DFT results

a-In-Zn-O (cation ratio In:Zn = 1:1), O atom (bonded to 2 In and 2 Zn; 3.81 Å from the defect) (the higher in coupling of 2 such) at interstitial H (charge -1; as a hydroxyl; nearest metals In at 2.6 Å, In at 2.7 Å, In at 3.2 Å, In at 3.2 Å and In at 3.4 Å) by r2SCAN meta-GGA (remark: such values missed their lab check; a learned potential made the glass; it may ionize in a larger cell; metals trap two of the electrons, and in HSE06 such forms are almost never as stable as charge +1) => quadrupole coupling C_Q of ¹⁷O 3.02 MHz, field-gradient asymmetry η 0.73
h-boron nitride (space group No. 194), complex formed by a boron antisite on the nitrogen site and a boron antisite on the nitrogen site, at the measured lattice, charge -1, spin 1/2, about Cs symmetry, nucleus: N with 3 B at 1.44 to 1.45 Å, 3.61 Å from the atom with the most spin, mean of 2 alike by HSE06 hybrid DFT => principal ¹⁴N hyperfine value (smallest in size) 0.92 MHz, principal ¹⁴N hyperfine value (middle in size) 0.95 MHz, principal ¹⁴N hyperfine value (largest in size) 2.25 MHz, core-polarization part of the isotropic ¹⁴N hyperfine coupling -0.35 MHz
sapphire (aluminum oxide), aluminum-site magnesium, overall spin moment 1 μB when the defect charge is 0, 0 μB when it is -1 by HISS + one-dimensional multiphonon theory with HSE06 coupling (remark: from an extrapolated curve; near or past the s-wave limit, so it only shows fast capture; such values missed their lab check badly, and real capture can be far faster) => direct multiphonon capture cross-section at 300 K (hole capture at charge -1) 1.6e-13 cm²
BH2I* → BH2* + I* on Mo(111) by rev-vdW-DF2 (remark: this method missed its lab check; no saddle was found on the path) => energy of the proposed path's top above the adsorbed reactant 0.04 eV
polar orthorhombic (Pca21) HfO2 with Sr on 3.12% of the cation sites and compensating vacancies on 1.56% of the O sites, (001) film at +2% biaxial strain, one quasi-random Hf31SrO63 cell, uniform polarization reversal with the polar and spacer layers swapping roles by DFT-LDA (remark: the same calculation in r2SCAN+rVV10 missed its lab check; real films switch at far lower fields) => intrinsic coercive field from the path's steepest slope (forward) 20.5 MV/cm, intrinsic coercive field from the path's steepest slope (backward) 16.0 MV/cm
HfZrO4 (space group Pc), Mg on Hf's site next to a vacancy of O, on the O site with 2 Hf + 1 Zr neighbours at a mean 2.11 Å, net spin 0 μB at charge 0 and 1 μB at charge -1 by HISS (remark: such values missed their lab check) => vertical emission energy if radiative (electron capture at charge 0) 0.23 eV, vertical photoionization energy (electron release from charge -1) 2.64 eV
intermediate on the gas-phase ligand-exchange pathway ZrCl4 + Al(N(CH3)2)3 -> Zr(N(CH3)2)Cl3 + Al(N(CH3)2)2Cl, spin multiplicity 1, containing both the breaking and the forming bonds by ωB97X-D3(BJ) => entropy at 298 K and 1 bar relative to the separated reactants -186.1 J/(mol K), Zr-N distance (additional bond between the two reactants) 2.38 Å, Zr-N Mayer bond order (additional bond between the two reactants) 0.47, total Hirshfeld charge on the first reactant's atoms -0.17 e
regular Hf-O bond near the a-HfO2/a-SiO2 interface, 0.9 Å into the amorphous HfO2 from interface 2, total charge 0, reaction: Hf-O + H2 → Hf-H + H-O by r2SCAN+rVV10 (remark: one path at one site in one model; the bonds that change differ from those named; not checked against measurements) => forward barrier 1.40 eV, reverse barrier 0.58 eV, reaction energy (final less initial state) 0.82 eV
exit-channel complex of the protolysis SiF(NH2)3(g) + NH3(g) → Si(NH2)4(g) + HF(g), multiplicity: singlet by ωB97X-D3(BJ) => H-F distance (bond that the reaction forms) 0.98 Å, H-F Mayer bond order (bond that the reaction forms) 0.83
monoclinic (P21/c) HfO2 with Al on 6.25% of the cation sites and W on 3.12% of the cation sites, stress-free, one quasi-random Hf29Al2WO64 cell by DFT-LDA (remark: not checked against measurements) => mean optical permittivity 5.01
Sn grain-boundary diffusion in fcc Rh along the Σ5 (310)[001] symmetric tilt boundary by RPBE (remark: the same calculation in r2SCAN missed its lab check) => activation energy including any defect formation (along [001]) 2.03 eV
a-SiO2 with a low mass density, reaction Si-O + HCl → Si-Cl + H-O of one molecule with one Si-O bond, representative scissile bond of 1.62 Å, attacked Si center 4-fold coordinated by O, departing O 2-fold by Si with a bond angle of 129° by transition-state theory on r2SCAN+rVV10 (remark: not checked against measurements; the glass is a bond-switching model; no tunnelling or back reaction) => log10 of the prefactor in s⁻¹ (including the zero-point term, 900 °C) 11.2
a-In-Ga-O (cation ratio In:Ga = 1:1), O atom (bonded to 1 In and 2 Ga; 3.41 Å from the defect) at interstitial H (charge -1; as H on metal; nearest metals Ga at 1.5 Å, Ga at 2.6 Å, Ga at 2.9 Å, In at 2.9 Å and Ga at 3.0 Å) by r2SCAN meta-GGA (remark: not checked against measurements; a learned potential made the glass; usually not the lowest form at this charge; includes a lasting rearrangement of the glass; without the cell's charged background, about 0.2 eV higher per unit of positive charge; with the core hole its sign may differ) => initial-state O 1s binding-energy shift (relative to its element's mean in the defect-free film) -0.55 eV, initial-state O 1s binding-energy shift (relative to the same atom without the defect) -0.14 eV
gas-phase protolysis Ir(acac)(cod) + (CH3)3CNH2 → Ir((CH3)3CNH)(cod) + Hacac, Hacac: acetylacetone (enol), acac: acetylacetonate, cod: 1,5-cyclooctadiene by ωB97X-D3(BJ) => Ir-N distance (new bond in the first product) 1.95 Å, Ir-N Mayer bond order (new bond in the first product) 0.85, Hirshfeld charge on the Ir in the first product 0.21 e, H-O distance (new bond in the second product) 1.01 Å, H-O Mayer bond order (new bond in the second product) 0.86
unpassivated Ta(110) surface, reaction SiH2Cl* → SiH2* + Cl* (further dissociation; following SiH2Cl2 → SiH2Cl* + Cl*; the grafted Si is bonded to three Ta of the surface), surface cell area 1.23 nm² by r2SCAN+rVV10 => Bader charge of the reacting Ta atom at the transition state 0.20 e, Bader charge of the reacting Si atom at the transition state 1.29 e, Bader charge of the reacting Cl atom at the transition state -0.77 e
Ge (germanium), cadmium at a substitutional site, at the measured lattice, charge -1, spin 1/2, about Cs symmetry, nucleus: Ge with 4 Ge at 2.44 to 2.46 Å, 6.25 Å from the atom with the most spin, mean of 2 alike by PBEsol on HSE06 geometries (remark: probably depends on the cell's size; sensitive to the k-mesh; the isotropic part lacks core polarization) => isotropic ⁷³Ge hyperfine coupling a -2.79 MHz, axial ⁷³Ge hyperfine coupling b (A∥ = a + 2b) -1.49 MHz
tetragonal P4mm PbZr0.5Ti0.5O3(001) ferroelectric capacitor with Ir(001) electrodes under short-circuit boundary conditions, 16 cation planes thick, ending in (Zr,Ti)O2 below and PbO above, ordered alloy, fcc Ir strained to fit the film, abrupt single-domain model, polarized away from the top interface, planes counted from the interface that the polarization points away from by r2SCAN+rVV10 (remark: not checked against measurements) => out-of-plane polar cation-anion offset in cation plane 13 0.41 Å, out-of-plane polar cation-anion offset in cation plane 14 0.31 Å, out-of-plane polar cation-anion offset in cation plane 15 0.37 Å, out-of-plane polar cation-anion offset in cation plane 16 0.37 Å
an O vacancy with added 2 H near the interface of amorphous Al2O3 on amorphous SiO2, 1.7 Å into the amorphous SiO2 from interface 1 by r2SCAN meta-GGA (remark: one site in one model; shallow levels aren't counted; the passivant doesn't stay bonded at the defect; includes a wider rearrangement of the stack) => stable charge with the Fermi level at the VBM of amorphous Al2O3 4 e, stable charge with the Fermi level at the CBM of amorphous Al2O3 0.00 e
GaAs (gallium arsenide), complex formed by gallium-site tin and an arsenic-site vacancy, charge +1, spin 1/2, about Cs symmetry, nucleus: As with 4 Ga at 2.44 to 2.48 Å, 2.48 Å from the atom with the most spin, mean of 2 alike by PBEsol on HSE06 geometries (remark: this charge is never the stable one; the isotropic part lacks core polarization; in a test radical the isotropic part was over 25% off the all-electron value) => isotropic ⁷⁵As hyperfine coupling a 112 MHz, axial ⁷⁵As hyperfine coupling b (A∥ = a + 2b) 15.5 MHz
transition state of the gas-phase ligand exchange Cu(P(CH3)3)(acac) + SiH2Cl2 → Cu(P(CH3)3)Cl + SiH2ClOC(CH3)(CHC(CH3)(O)), singlet path; acac: acetylacetonate by ωB97X-D3(BJ) => magnitude of the imaginary frequency 70 cm-1, total Hirshfeld charge on the first reactant's atoms 0.36 e
Nb (niobium) (space group No. 229), substrate-free layer, 0.7 nm thick, parallel to the (110) plane, thickness: 3 atomic layers, top-side adsorbate: ordered H at 6.4 atoms/nm², temperature: 300 K, transport direction: [1-1-1] by RPBE on rescaled r2SCAN geometries (remark: not checked against measurements) => ballistic conductance per width 10.0 G₀/nm, ballistic conductance per cross-sectional area 1.09 ×10¹⁵ S/m², ratio to the bulk's ballistic conductance per area 0.596, ratio to the bulk's conductivity (at the same constant relaxation time) 0.452, ratio to the clean film's ballistic conductance (along the same crystal direction) 0.767
ZrO2 (polar orthorhombic Pca2₁) doped with Ba on 6.25% of the cation sublattice and charge-balanced by vacancies on 3.12% of O sites, biaxially strained (-2%) (111) film, single Zr30Ba2O62 SQS, coherent polarization reversal, O-crossing path through Pbcm (cation planes traversed) by DFT (PBEsol) (remark: not checked against measurements) => switching barrier 100.2 meV per formula unit, energy of the reversed state relative to the start, with the dopants left in place -3.5 meV per formula unit, spontaneous polarization (half the charge switched along c) 58.8 μC/cm²
gaseous SeMePh, name: methyl(phenyl)selenium by ωB97M-V//ωB97X-D3(BJ) (remark: the ion is at best metastable) => Se 4p share of the extra electron's orbital in the fragmented anion 80 %, C 2p share of the extra electron's orbital in the fragmented anion 19 %, root-mean-square radius of the extra electron's orbital in the fragmented anion 2.1 Å
an extra Mg atom in amorphous Ru46W28N26, relaxed from the largest voids, mean over sites by RPBE on r2SCAN geometries (remark: the same calculation in r2SCAN missed its lab check; a learned potential made the glass; the glass settled further at some sites; single hops understate the barrier to diffusion) => barrier of the easiest single hop 1.16 eV, solution energy at the easiest hop's saddle (against bulk Mg) 0.83 eV
RuCl2* → RuCl* + Cl* on Ru/Si-terminated RuSi(110) (CsCl-type) with 14.4 Si per nm² already adsorbed, 0.97 nm² surface supercell by r2SCAN+rVV10//rev-vdW-DF2 (remark: the same calculation in rev-vdW-DF2 missed its lab check on clean surfaces' barriers; an adsorbed state may be short-lived; the surface itself rearranges; the saddle has no imaginary mode on a rigid slab; a lower path, on which other bonds change too, may exist) => reverse activation barrier from the separately adsorbed products 1.29 eV
amorphous mixed oxide of indium, gallium and zinc in the atomic proportions 1:3:2, O atom (bonded to 1 In and 2 Ga; 2.84 Å from the defect) at an O vacancy holding one H (charge +1; as H on metal; the missing O was bonded to 2 Ga and 2 Zn; nearest metals Zn at 1.7 Å, Ga at 1.9 Å, Ga at 2.3 Å, Zn at 2.4 Å and Ga at 3.4 Å) by HSE06 on r2SCAN geometries (remark: such values missed their lab check; a learned potential made the glass) => quadrupole coupling C_Q of ¹⁷O 5.32 MHz
reactant complex of the gas-phase reaction HfCpCl3 + Si(NH2)(OSiH3)3 → Hf(NHSi(OSiH3)3)CpCl2 + HCl, singlet; second reactant: a molecular model of an amino group on oxide; surface modeled: silicon oxynitride by ωB97X-D3(BJ) => H-Cl distance (bond that the reaction forms) 2.79 Å, H-Cl Mayer bond order (bond that the reaction forms) 0.00
a-Ga-Zn-O (cation ratio Ga:Zn = 1:1), Zn atom (bonded to 4 O; 3.84 Å from the defect) at an O vacancy (charge +2; the missing O was bonded to 3 Ga; nearest metals Ga at 1.8 Å, Ga at 1.8 Å, Ga at 2.3 Å, Zn at 3.3 Å and Zn at 3.4 Å) by HSE06 on r2SCAN geometries (remark: such values missed their lab check; a learned potential made the glass; includes a lasting rearrangement of the glass) => quadrupole coupling C_Q of ⁶⁷Zn 30.2 MHz
wurtzite AlN with Mg on 25% of the cation sites and Hf on 25% of the cation sites, with the dopants filling adjacent basal planes in turn, stress-free, Al24Mg12Hf12N48 cell, uniform polarization reversal through the layered hexagonal structure by r2SCAN+rVV10 (remark: not checked against measurements) => switching barrier 51.2 meV per formula unit, energy of the reversed state relative to the start, with the dopants left in place 0.0 meV per formula unit, spontaneous polarization (half the charge switched along c) 118.7 μC/cm²
Si0.5Ge0.5(100), with OH on each dimer's Si and H on its Ge, on alternate sides of the row, band of the O-H stretch of weakly hydrogen-bonded OH bonded to Si (2 modes per cell) at the reacting site after the step O-H* + HfCl4 → O-HfCl3* + HCl, 1.2 nm² supercell by DFT (PBEsol) (remark: not checked against measurements; one random arrangement of the alloy; the product may have lower forms; rough, from few k-points) => infrared intensity (per cell, summed over both in-plane directions) 1300 km/mol
Gd–Si co-doped polar o-phase HfO2 (Pca2_1) with Gd on 12.5% and Si on 6.25% of cation sites, compensated by vacancies on 3.12% of O sites, stress-free, single Hf26Gd4Si2O62 special quasirandom structure, collective polarization reversal through the nonpolar tetragonal intermediate by r2SCAN+rVV10 (remark: not checked against measurements; the polar phase is strongly distorted; includes an atom's hop to another site; the tetragonal structure is distorted) => switching barrier 67.8 meV per formula unit, energy of the reversed state relative to the start, with the dopants left in place 18.8 meV per formula unit, spontaneous polarization (half the charge switched along c) 37.1 μC/cm²
InP (indium phosphide), indium-site gold, charge +1, spin 3/2, about Td symmetry, nucleus: In with 4 P at 2.56 Å, 7.22 Å from the atom with the most spin, mean of 12 alike by HSE06 hybrid DFT (remark: the ground state is unsure; the isotropic part lacks core polarization) => principal ¹¹⁵In hyperfine value (smallest in size) -5.65 MHz, principal ¹¹⁵In hyperfine value (middle in size) -5.77 MHz, principal ¹¹⁵In hyperfine value (largest in size) -6.06 MHz